First-principles data

Ra2B5O9I (space group Pnn2), substitutional F on the O site (FO), site 4c at 0.06 0.28 0.42, in the growth that favours it most by r2SCAN with HSE06 band edges → formation energy with Fermi level in mid gap 1.64 eV
Ca2BiGaO6 (space group P21/c), substitutional Sn on the Bi site (SnBi), in equilibrium with the phases into which the crystal would decompose by r2SCAN with HSE06 band edges (remark: further charges may be stable) → formation energy with Fermi level in mid gap 1.14 eV